Calculated properties

rev-vdW-DF2 predicts that the band of the bend of OH bonded to Ga and In (mixed with the Si-O stretch of O bonded to Ga and Si; the higher in wavenumber of 2 such; one mode per cell) at the reacting site after the step O-SiH2(NHtBu)* + H2O → O-SiH2(OH)* + tBuNH2 (earlier: SiH2(NHtBu)2 binds at O-H and loses NHtBu as tBuNH2) on amorphous InGaZnO4 with 6.9 OH/nm² (in-plane cell area of 1.2 nm²) (remark: not checked against measurements; one small patch, and a learned potential made the glass; the product may have lower forms) has an infrared intensity (per cell, field normal to the surface) of 21 km/mol.
GGA-PBEsol predicts that the band of the bend of OH bonded to Si (the highest in wavenumber of 3 such; one mode per cell) at the reacting site before the step O-Ru(C5H5)(CO)2* + H2O → O-Ru(OH)(CO)2* + CpH (earlier: RuCpEt(CO)2 binds at O-H and loses Et as C2H6) on α-cristobalite SiO2(101) with 4.9 single silanols per nm² (1.6 nm² cell) (remark: not checked against measurements) has an infrared intensity (per cell, field normal to the surface) of 45 km/mol.
rev-vdW-DF2 predicts that the band of the twist of NH2 bonded to two Si (one mode per cell) at the reacting site after the step N-MoCl4* + NH3 → N-MoCl3(NH2)* + HCl (earlier: MoCl5 binds at N-H and loses Cl as HCl; one surface proton had also moved) on (0001) surface of β-Si3N4 bearing 6.0 NH2 and 6.0 NH per square nanometer (in-plane cell area of 1.5 nm²) (remark: not checked against measurements; the product may have lower forms) has an infrared intensity (per cell, field normal to the surface) of 0.8 km/mol.
rev-vdW-DF2 gives the band of the antisymmetric Al-O stretch of O bonded to three Al (one mode per cell) at the reacting site after the step O-SiMe3* + AlMe3 → O-AlMe2* + SiMe4 (earlier: SiMe3(NMe2) binds at O-H and loses NMe2 as HNMe2) on hydroxylated α-Al2O3(0001) (15.3 bridging OH/nm²) (in-plane cell area of 1.4 nm²) (remark: not checked against measurements; the product may have lower forms) an infrared intensity (per cell, field normal to the surface) of 110 km/mol.
r2SCAN+rVV10 predicts that the band of the rock of CH3 bonded to Si (mixed with the antisymmetric Si-C stretch of CH3 bonded to Si; the 3rd highest in wavenumber of 3 such; 2 modes per cell) at the reacting site after the step SiMe3(NMe2) → SiMe3* + NMe2* on pristine InAs(110) (in-plane cell area of 1.6 nm²) (remark: not checked against measurements; the product may have lower forms) has an infrared intensity (per cell, field normal to the surface) of 0.2 km/mol.
rev-vdW-DF2 predicts that the band of the bend of CH bonded to two C and Ru (mixed with the skeletal bend at CH bonded to two C and Ru; the 7th highest in wavenumber of 7 such; 10 modes per cell) at the reacting site after the step RuCp2 → Ru(C5H5)* + C5H5* on Ru(0001), with a quarter layer of O in hcp hollows (2×2) (1.0 nm² cell) (remark: not checked against measurements; another conformer than in r2SCAN+rVV10; the product may have lower forms) has an infrared intensity (per cell, field normal to the surface) of 25 km/mol.
rev-vdW-DF2 gives the band of the Hf-Cl stretch of Cl bonded to Co and Hf (one mode per cell) at the reacting site after the step HfCl4 → HfCl3* + Cl* on clean Co(0001) (in-plane cell area of 0.8 nm²) (remark: not checked against measurements; the product may have lower forms) an infrared intensity (per cell, field normal to the surface) of 2.0 km/mol.
r2SCAN+rVV10 gives the band of the antisymmetric Ga-N stretch of N bonded to three Ga and Hf (the 2nd highest in wavenumber of 3 such; 2 modes per cell) at the reacting site after the step Hf(NMe2)4 → Hf(NMe2)3* + NMe2* on bare GaN(10-10) (1.0 nm² cell) (remark: not checked against measurements; the product may have lower forms) an infrared intensity (per cell, field normal to the surface) of 7.1 km/mol.
rev-vdW-DF2 predicts that the band of the Si-C stretch of CH3 bonded to Si (mixed with the wag of SiH2 bonded to C and Si; one mode per cell) at the reacting site after the step SiH3CH3(g) → SiH2CH3* + H* (at an adatom and the nearest rest atom (bare Si and bare Si)) on clean Si(111)-(2×2) adatom surface (in-plane cell area of 1.5 nm²) (remark: not checked against measurements; the product may have lower forms) has an infrared intensity (per cell, field normal to the surface) of 11 km/mol.
r2SCAN+rVV10 gives the band of the Ti-Cl stretch of Cl bonded to Mo and Ti (one mode per cell) at the reacting site after the step TiCl2* → TiCl* + Cl* (earlier: TiCl4 dissociates at its bond to Cl, then the fragment gives Cl to the face) on clean Mo(110) (in-plane cell area of 1.1 nm²) (remark: not checked against measurements; the product may have lower forms) an infrared intensity (per cell, field normal to the surface) of 4.8 km/mol.
rev-vdW-DF2 gives the band of the C-H stretch of CH3 bonded to N (the lower in wavenumber of 2 such; one mode per cell) at the reacting site after the step SiMe2(NMe2)2 → SiMe2(NMe2)* + NMe2* on pristine m-HfO2(-111) surface (in-plane cell area of 1.3 nm²) (remark: not checked against measurements; the product may have lower forms) an infrared intensity (per cell, field normal to the surface) of 3.4 km/mol.